Calculated properties

| Formula | Symmetry | Theory | E_exf [meV/Å²] | Exfoliation energy E_exf [meV per atom] | Monolayer DOS at E_F [per eV per atom] | Electrostatic potential step across the monolayer [eV] | M_tot (monolayer) [μB per formula unit] |
|---|---|---|---|---|---|---|---|
| BaSrPtAl | No. 160 | r2SCAN+rVV10 | 38.6 | 159 | 0.94 | 0.02 | 0.31 |